We ran r2SCAN on r2SCAN+rVV10 geometries on a Mo atom (in C5MoO5; bonded to 5 C, and to O of the surface) of reacted Mo(CO)6 (split into C5MoO5 (on Mo and O) and CO (on Mo)) on Mo(110) with half a monolayer of O adsorbed at three-fold hollows in a (2×1) pattern (adsorbed at a surface density of 0.89 × 10¹⁴ per cm²) (remark: other products may be lower) and found that its Bader charge of Mo (ground state) is 1.42 e, its Bader charge of Mo (with the core hole, counting its charge) is 1.09 e and its adsorbate's gain of Bader electrons with the core hole (which overstates the charge transfer) is 0.93.